DFT results

Q: What does TASK on r2SCAN geometries give for 3C-SiC (F-43m) with Bi on 3.12% of the Si sites (1.5×10²¹ cm⁻³) (periodic array of neutral dopants, at the undoped r2SCAN lattice, no spin-orbit coupling) (remark: not checked against measurements)?
A: The E_F relative to the CB edge is 0.664 eV.

Q: What does TASK on r2SCAN geometries give for the P63mc phase of GaN incorporating 1.2×10²¹ S atoms per cm³ in place of 2.78% of its N atoms (neutral dopants arranged periodically, fixed undoped r2SCAN cell, without spin-orbit interaction) (remark: not checked against measurements)?
A: The E_F relative to the CB edge is 1.304 eV.